* wurtzite AlN with Ca on 8.33% of the cation sites and Zr on 8.33% of the cation sites, stress-free, one quasi-random Al40Ca4Zr4N48 cell, single domain: r2SCAN+rVV10 (remark: not checked against measurements) piezoelectric constant e33 1.73 C/m², piezoelectric constant e31 -0.65 C/m², piezoelectric constant e15 -0.36 C/m², piezoelectric constant e31,f of a clamped film -1.36 C/m²
* wurtzite AlN co-doped with Zn (8.33% of cation sites) and Zr (8.33% of cation sites), (0001) monodomain film, in-plane biaxial strain 0%, a single quasi-random Al40Zn4Zr4N48 configuration: LDA (remark: not checked against measurements) piezoelectric constant e33 1.95 C/m², piezoelectric constant e31 -0.73 C/m², piezoelectric constant e15 -0.37 C/m², piezoelectric constant e31,f of a clamped film -1.50 C/m²
* wurtzite GaN with Lu on 16.7% of the cation sites, (0001) film at +2% biaxial strain, one quasi-random Ga40Lu8N48 cell, single domain: r2SCAN+rVV10 (remark: not checked against measurements) piezoelectric constant e33 1.71 C/m², piezoelectric constant e31 -0.40 C/m², piezoelectric constant e15 -0.19 C/m², piezoelectric constant e31,f of a clamped film -1.10 C/m²
* wurtzite GaN co-doped with Ca (25% of cation sites) and Ta (12.5% of cation sites), zero stress, single Ga30Ca12Ta6N48 SQS, monodomain state: LDA (remark: not checked against measurements; functionals disagree widely) piezoelectric constant e33 0.57 C/m²
* Pca2₁ HfO2 with 3.12% Ni on cation sites, compensated by vacancies on 1.56% of O sites, at zero stress, single quasirandom Hf31NiO63 supercell without domain walls, tensor axes: 1 long axis, 3 along P (P = 0 in fluorite): r²SCAN (remark: not checked against measurements) piezoelectric constant e33 -1.16 C/m², piezoelectric constant e31 -1.68 C/m², piezoelectric constant e32 -1.37 C/m², piezoelectric constant e15 -0.28 C/m², piezoelectric constant e24 0.58 C/m²
* wurtzite AlN co-doped with Sr (8.33% of cation sites) and Sn (8.33% of cation sites), zero stress, single Al40Sr4Sn4N48 SQS, monodomain state: LDA (remark: not checked against measurements) piezoelectric constant e33 1.46 C/m², piezoelectric constant e31 -0.59 C/m², piezoelectric constant e15 -0.45 C/m², piezoelectric constant e31,f of a clamped film -1.12 C/m²
* wurtzite Al0.75Sc0.25N with oxygen substituted on 6.25% of anion sites and a compensating cation-vacancy concentration of 2.08% of cation sites, (0001) monodomain film, in-plane biaxial strain -3%, a single quasi-random Al35Sc12N45O3 configuration: r2SCAN+rVV10 (remark: not checked against measurements) piezoelectric constant e33 1.33 C/m², piezoelectric constant e31 -0.79 C/m², piezoelectric constant e15 -0.49 C/m², piezoelectric constant e31,f of a clamped film -1.31 C/m²
* wurtzite AlN co-doped with Ca (8.33% of cation sites) and Si (8.33% of cation sites), (0001) monodomain film, in-plane biaxial strain -2%, a single quasi-random Al40Ca4Si4N48 configuration: LDA (remark: not checked against measurements) piezoelectric constant e33 1.27 C/m², piezoelectric constant e31 -0.67 C/m², piezoelectric constant e15 -0.58 C/m², piezoelectric constant e31,f of a clamped film -1.08 C/m²
* wurtzite Ga0.75Sc0.25N with 8.33% Al on the cation sublattice, zero stress, single Ga32Sc12Al4N48 SQS, monodomain state: LDA (remark: not checked against measurements) piezoelectric constant e33 1.68 C/m², piezoelectric constant e31 -0.58 C/m², piezoelectric constant e15 -0.29 C/m², piezoelectric constant e31,f of a clamped film -1.38 C/m²
* Li-doped wurtzite Zn0.67Mg0.33O with 4.17% cation substitution and compensating O vacancies on 2.08% of O sites, zero stress, single Zn30Mg16Li2O47 SQS, monodomain state: PBEsol (remark: not checked against measurements) piezoelectric constant e33 1.42 C/m², piezoelectric constant e31 -0.61 C/m², piezoelectric constant e15 -0.44 C/m², piezoelectric constant e31,f of a clamped film -1.40 C/m²
* wurtzite AlN with 33.3% In on the cation sublattice, (0001) monodomain film, in-plane biaxial strain +1%, a single quasi-random Al32In16N48 configuration: LDA (remark: not checked against measurements) piezoelectric constant e33 1.53 C/m², piezoelectric constant e31 -0.57 C/m², piezoelectric constant e15 -0.36 C/m², piezoelectric constant e31,f of a clamped film -1.09 C/m²
* Pca2₁ HfO2 with 3.12% Ca on cation sites, compensated by vacancies on 1.56% of O sites, (001)-oriented film, ε = +2% (biaxial), one Hf31CaO63 special quasirandom structure, monodomain, x1 along the long cell axis, x3 along P referenced to fluorite: LDA (remark: not checked against measurements) piezoelectric constant e33 -1.91 C/m², piezoelectric constant e31 -2.05 C/m², piezoelectric constant e32 -1.57 C/m², piezoelectric constant e15 -0.40 C/m², piezoelectric constant e24 0.50 C/m²
* Ti-doped polar orthorhombic HfO2 (Pca2₁) with Ti on 6.25% of cation sites, (111)-oriented film, ε = +1% (biaxial), one Hf30Ti2O64 special quasirandom structure, monodomain, x1 along the long cell axis, x3 along P referenced to fluorite: r²SCAN (remark: not checked against measurements) piezoelectric constant e33 -1.76 C/m², piezoelectric constant e31 -3.41 C/m², piezoelectric constant e32 -2.09 C/m², piezoelectric constant e15 -0.63 C/m², piezoelectric constant e24 0.52 C/m²
* wurtzite ZnO with Be on 8.33% of the cation sites, (0001) film at 0% biaxial strain, one quasi-random Zn44Be4O48 cell, single domain: r²SCAN (remark: not checked against measurements) piezoelectric constant e33 1.22 C/m², piezoelectric constant e31 -0.62 C/m², piezoelectric constant e15 -0.48 C/m², piezoelectric constant e31,f of a clamped film -1.21 C/m²
* wurtzite Al0.75Sc0.25N with Zn on 4.17% of the cation sites and Hf on 4.17% of the cation sites, stress-free, one quasi-random Al32Sc12Hf2Zn2N48 cell, single domain: r2SCAN+rVV10 (remark: not checked against measurements) piezoelectric constant e33 2.34 C/m², piezoelectric constant e31 -0.71 C/m², piezoelectric constant e15 -0.29 C/m², piezoelectric constant e31,f of a clamped film -2.04 C/m²
* Ti-doped polar orthorhombic HfO2 (Pca2₁) with Ti on 18.8% of cation sites, at zero stress, single quasirandom Hf26Ti6O64 supercell without domain walls, tensor axes: 1 long axis, 3 along P (P = 0 in fluorite): r2SCAN+rVV10 (remark: not checked against measurements; functionals disagree widely) piezoelectric constant e33 -2.02 C/m²
* wurtzite AlN with 25% Sc on the cation sublattice, (0001) monodomain film, in-plane biaxial strain 0%, a single quasi-random Al36Sc12N48 configuration: r2SCAN+rVV10 (remark: not checked against measurements) piezoelectric constant e33 2.25 C/m², piezoelectric constant e31 -0.72 C/m², piezoelectric constant e15 -0.26 C/m², piezoelectric constant e31,f of a clamped film -1.90 C/m²
* wurtzite GaN with 25% Sc on the cation sublattice, zero stress, single Ga36Sc12N48 SQS, monodomain state: r2SCAN+rVV10 (remark: not checked against measurements) piezoelectric constant e33 1.52 C/m², piezoelectric constant e31 -0.53 C/m², piezoelectric constant e15 -0.27 C/m², piezoelectric constant e31,f of a clamped film -1.21 C/m²
* HfO2 (polar orthorhombic, Pca2_1) with Zr on 25% of cation sites, dopants filling adjacent cation planes in turn, the planes perpendicular to the orthorhombic c axis of the polar phase, zero stress, Hf24Zr8O64 supercell, single domain, axis 1 ∥ long axis, axis 3 ∥ P (fluorite reference): PBEsol (remark: not checked against measurements) piezoelectric constant e33 -1.38 C/m², piezoelectric constant e31 -1.53 C/m², piezoelectric constant e32 -1.48 C/m², piezoelectric constant e15 -0.23 C/m², piezoelectric constant e24 0.71 C/m²
* wurtzite Al0.75Sc0.25N with Y on 16.7% of the cation sites, (0001) film at +1% biaxial strain, one quasi-random Al28Sc12Y8N48 cell, single domain: LDA (remark: not checked against measurements) piezoelectric constant e33 3.19 C/m², piezoelectric constant e31 -0.83 C/m², piezoelectric constant e15 -0.25 C/m², piezoelectric constant e31,f of a clamped film -3.43 C/m²
* polar orthorhombic (Pca2_1) ZrO2, Nb on 12.5% of cation sites, compensating cation vacancies on 3.12% of cation sites, at zero stress, single quasirandom Zr27Nb4O64 supercell without domain walls, tensor axes: 1 long axis, 3 along P (P = 0 in fluorite): HSE06 (remark: not checked against measurements) piezoelectric constant e33 -1.92 C/m², piezoelectric constant e31 -3.86 C/m², piezoelectric constant e32 -2.61 C/m², piezoelectric constant e15 -0.54 C/m², piezoelectric constant e24 0.42 C/m²
* polar o-phase of HfO2 (Pca2₁), (101) layer strained biaxially by +3%, no domain walls, long axis as 1 and polarization direction as 3, fluorite taken as the nonpolar reference: r²SCAN (remark: not checked against measurements; functionals disagree widely) piezoelectric constant e33 -3.09 C/m²
* Ce-doped polar orthorhombic ZrO2 (Pca2₁) with Ce on 6.25% of cation sites, (001)-oriented film, ε = -1% (biaxial), one Zr30Ce2O64 special quasirandom structure, monodomain, x1 along the long cell axis, x3 along P referenced to fluorite: PBEsol (remark: not checked against measurements) piezoelectric constant e33 -1.34 C/m², piezoelectric constant e31 -1.05 C/m², piezoelectric constant e32 -1.79 C/m², piezoelectric constant e15 -0.10 C/m², piezoelectric constant e24 0.84 C/m²
* wurtzite ZnO with 41.7% Ca on the cation sublattice, zero stress, single Zn28Ca20O48 SQS, monodomain state: HSE06 (remark: not checked against measurements) piezoelectric constant e33 1.98 C/m², piezoelectric constant e31 -0.57 C/m², piezoelectric constant e15 -0.33 C/m², piezoelectric constant e31,f of a clamped film -2.44 C/m²